First-principles data

formula & system & theory & remark & result \\
\hline
free-standing (101) slab of polar orthorhombic (Pca21) Hf0.5Zr0.5O2 with 8 cation layers & Ps along c, interleaved Hf and Zr atomic layers, each surface carrying 1 H2O and the positive one donating 1 H⁺ to the negative one, counts per 37 Å² cell & r2SCAN+rVV10 & not checked against measurements; sensitive to the arrangement of H & E_vac(P+ face) − E_vac(P− face) -0.29 eV; IP − IP_bare (each from the bulk valence band edge and averaged over both faces) -0.23 eV \\
a free-standing (111) film of 5 cation layers cut from polar orthorhombic (Pca21) ZrO2 & polar axis c, with 2 × (O replaced by 2 F) on each face per 46 Å² cell & r2SCAN on r2SCAN+rVV10 geometries & not checked against measurements; it may have no barrier to the lower form; only metastable & E_vac(P+ face) − E_vac(P− face) -1.30 eV \\
a free-standing (001) film of 2 cation layers cut from polar orthorhombic (Pca21) HfO2 & polar axis c, with 2 H2O taken up on each face per 26 Å² cell, faces named by its polarization as cut & HSE06 on r2SCAN+rVV10 geometries & not checked against measurements; the film left that phase as it relaxed, and what it became depends on the search; sensitive to the arrangement of H & E_vac(P+ face) − E_vac(P− face) 0.00 eV \\
free-standing wz-AlN(0001) (bulk space group P6_3mc, thickness of 6 cation layers) & 2×2 periodicity, ion pairs adsorbed at 2 per 33 Å², NH2⁻ on the positive side and H⁺ on the negative side & LDA on r2SCAN+rVV10 geometries & not checked against measurements; unsure, as the film's gap is nearly or fully closed in r2SCAN+rVV10; sensitive to the arrangement of H & E_vac(P+ face) − E_vac(P− face) -3.18 eV \\